Within r2SCAN, WMoPt2 (P4/mmm) is found to have a θD^el of 387.4 K.
orthorhombic PbCs₂ClI₃Br₂ (#42) was studied in r2SCAN, where its maximum phonon frequency at Γ (simulation cell) equals 226.2 1/cm.
Within HSE06, orthorhombic ordered FrCdBr₀.₅Cl₂.₅ (#38) is found to have a calculated Eg of 4.7 eV.
orthorhombic Ga₂Pd₃B (#25) was studied in PBEsol, where its bulk modulus K equals 166 GPa.
RhPCl2 (P3m1) was studied in PBEsol+DMFT, where its maximum long-time d-shell magnetic moment in the paramagnetic phase equals 0.025 μB and its largest instantaneous d-electron local moment equals 1.163 μB.
Au2Ga2SSe3 (C2) was studied in PBEsol, where its V/N equals 23 Å3/atom.
Within r2SCAN, rhombohedral Mg₄RbSb₃ (#166) is found to have an effective mass of electrons of 0.30 m_e.
W2TiSi2C5 (R3m) was studied in r2SCAN (remark: without LO-TO splitting), where its highest-frequency Γ mode without LO–TO splitting equals 757 1/cm.
LaZnPO (R-3m) (-4.5% uniaxial strain along [11-20]) was studied in r2SCAN, where its V/N equals 18 Å3/atom.
Au2In2Sb (P-3m1) (-3% uniaxial strain along [11-20]) was studied in r2SCAN+D4, where its average DOS within approximately ±0.2 eV of the Fermi level equals 0.375 states/eV per atom.
tetragonal CuRu₂W (#123) was studied in WC, where its average DOS within approximately ±0.2 eV of the Fermi level equals 1.184 states/eV per atom and its average Fermi velocity equals 3.781 10⁵ m/s.
hexagonal ZrHf₅O₆ (#174) (+1.5% shear strain between [1-100] and [0001]) was studied in r2SCAN, where its average DOS within approximately ±0.4 eV of the Fermi level equals 0.042 states/eV per atom, its E_strain equals 1.270 meV/atom and its tangential stress equals 2.168 GPa.